Simulation summary

Calculations on an O atom (bonded to 2 In, 1 Ga and 1 Zn at 1.93 to 2.27 Å) in amorphous phase of In-Ga-Zn-O with 3:2:1 cation stoichiometry (defect-free, quenched sample 7) with DFT-r2SCAN (remark: such values missed their lab check; a learned potential made the glass) yield a ¹⁷O quadrupole coupling constant (C_Q) of 3.18 MHz and a η (EFG) of 0.14.

Calculations on an O atom (bonded to 3 In and 1 Zn; 3.68 Å from the defect) at an O vacancy holding one H (charge +1; as H on metal; the missing O was bonded to 4 In; nearest metals In at 2.1 Å, In at 2.2 Å, In at 2.4 Å, In at 2.8 Å and Zn at 3.7 Å) in non-crystalline In-Zn oxide of metal composition In:Zn = 2:1 with DFT-r2SCAN (remark: such values missed their lab check; a learned potential made the glass; the structure isn't a minimum in HSE06) yield a ¹⁷O quadrupole coupling constant (C_Q) of 1.16 MHz and a η (EFG) of 0.37.

Calculations on an O atom (bonded to 2 Ga and 2 Zn; 3.68 Å from the defect) at an O vacancy holding two H (charge 0; as two H on metals; the missing O was bonded to 2 Ga and 2 Zn; nearest metals Ga at 2.2 Å, Ga at 2.4 Å, Zn at 2.5 Å, Zn at 2.6 Å and Ga at 3.6 Å) in non-crystalline Ga-Zn oxide of metal composition Ga:Zn = 2:1 with DFT-r2SCAN (remark: such values missed their lab check; a learned potential made the glass) yield a ¹⁷O quadrupole coupling constant (C_Q) of -2.27 MHz and a η (EFG) of 0.53.

With DFT-r2SCAN, we obtain for an O atom (bonded to 3 Ga; 2.73 Å from the defect) at an O vacancy (charge 0; the missing O was bonded to 3 Ga; nearest metals Ga at 1.5 Å, Ga at 1.5 Å, Ga at 3.4 Å, Ga at 3.7 Å and Ga at 3.7 Å) in non-crystalline In-Ga oxide of metal composition In:Ga = 1:5 (remark: such values missed their lab check; a learned potential made the glass; includes a lasting rearrangement of the glass) a ¹⁷O quadrupole coupling constant (C_Q) of 5.98 MHz and a η (EFG) of 0.16.